Crystal  Symmetry  System  Theory  Theoretical VBM–CBM gap [eV]
CoCl3  P-31m  sheet, 1 layer  HISS  4.13
Hf2CN4  P-3m1  -  HISS+SOC  4.08
CoNi3Pt4Se16  #1  -  r²SCAN+rVV10  0.00
CaCo2Si2  -  (100) film, about 10 Å thick, with nickel in place of the outermost cobalt  HISS  0.00
Y3GeTe2(100)  #71  8.4 Å thick film  DFT-LDA  0.00
In5N2PAs2(100)  #44  7.8 Å thick film  hybrid DFT (HSE06)  1.35
ordered CdAs0.75P1.25  #1  -  hybrid DFT (HSE06)  1.99
MoRuAl4(010)  #65  8.5 Å thick film  DFT (r2SCAN)  0.00
AuAg4Zn4(110)  #139  18.6 Å thick film  AM05  0.00
SnSeTe(010)  #62  8.0 Å thick film  DFT (PBEsol)  0.45
IrNiCu2(110)  #99  5.5 Å thick film  r²SCAN+rVV10  0.00
WOF3  #63  -  HSEsol  0.00